* WMoSe2Te2 (space group P-6m2, hexagonal), biaxial ε∥ = +2.4%, (0001) plane: DFT-LDA min. optical phonon freq. at Γ (imag. as negative) 29.09 1/cm
* potassium platinum fluoride (K2PtF4) (space group I4/mmm, tetragonal): MACE-MPA-0 (machine-learned potential) min. optical phonon freq. at Γ (imag. as negative) 19.68 1/cm
* titanium oxide (TiO2) (space group P42/nmc, tetragonal), lattice parameters set to ZrO2 values: PET-OMat-S (machine-learned potential) min. optical phonon freq. at Γ (imag. as negative) -150.2 1/cm
* Ru2PtNiGe4 (space group Pm): MACE-MPA-0 (machine-learned potential) min. optical phonon freq. at Γ (imag. as negative) 58.25 1/cm